| Compound | Symmetry | Method | Density of electronic states g(E) within roughly 0.4 eV on either side of the Fermi level [states/eV per atom] |
|---|---|---|---|
| TaPd6Al | P4/mmm | HISS | 0.148 |